ScPtCuZn (F-43m) was studied in PBEsol, where its E_form equals -0.6 eV/atom. Experiment gives HgF (I4/mmm) a formation enthalpy of -492 kJ/mol for Hg2F2 (tetragonal, 298 K). Within rev-vdW-DF2, HgF (I4/mmm) is found to have an E_form of -1.3 eV/atom. Within HSE06, MgZnSi2P4O16 (C2/m) (remark: doubtful: it includes the strain energy of another functional's geometry) is found to have an E_form of -2.5 eV/atom. Within revTPSS, Mo2RuCo5 (Amm2) (remark: doubtful: it includes the strain energy of another functional's geometry) is found to have an E_form of 0.0 eV/atom.